First-principles data

r2SCAN on HSE06 geometries gives a Mo-on-Al substitution in wurtzite AlN (space group P6₃mc, #186) (charge +1, spin 1, about C3v symmetry, nucleus: N with 3 Al at 1.90 to 1.92 Å and 1 Mo at 1.96 Å, 1.96 Å from the atom with the most spin, mean of 3 alike) (remark: in a test radical the isotropic part was over 25% off the all-electron value) a ¹⁴N isotropic hyperfine coupling constant of 0.17 MHz and an axial part b of the ¹⁴N hyperfine interaction (A∥ = a_iso + 2b) of 1.29 MHz.